Crystal & Space group & Case & Functional & Remark & Result \\
\hline
Fe₆Ge₆Sc & P6/mmm, hexagonal & (101̄0) surface, terminated by ScFe₂Ge₂ over 2 Ge & r²SCAN & - & work function 4.06 eV \\
hexagonal La2O3 & P-3m1 & Ge on La's site next to N on O's site & HSE06 & Ge_La–N_O(+8) may not be converged; the host may rearrange around N_O(+7); N_O(+7) may not be converged & binding energy (positive if they attract) (Fermi level at the host's own trapped hole's level) 0.44 eV \\
LiMnS₈Sc₄ & Cm, monoclinic & neutral vacancy on the scandium sublattice, site 2a at 0.76 0 0.27, Sc-rich & r²SCAN & - & defect formation energy 6.49 eV \\
Bi₂Pb₄Po₂S₅ & R3̄m, rhombohedral & - & r2SCAN+rVV10 & - & computed layer band gap 0.83 eV; computed layer least direct gap 0.87 eV; computed layer band gap with spin-orbit coupling 0.00 eV \\